Computed values

Calculations on 3:1:2 amorphous In-W-Zn oxide (In:W:Zn atomic ratio) with r²SCAN (remark: a learned potential made the glass; not checked against measurements) yield a fraction of 1-fold coordinated O atoms of 0 %, a fraction of 2-fold coordinated O atoms of 16 %, a fraction of 3-fold coordinated O atoms of 45 %, a fraction of 4-fold coordinated O atoms of 39 % and a fraction of 5-fold coordinated O atoms of 0 %.